1. cyclo[C(CH2CH3)(SiI3)CHCHCHCH]* → cyclo[C(CH2CH3)(SiI2)CHCHCHCH]* + I* on CsCl-type RuSi(110) with mixed Ru/Si termination: RPBE//rev-vdW-DF2 (remark: not checked against measurements) ΔrE for separately adsorbed species -1.44 eV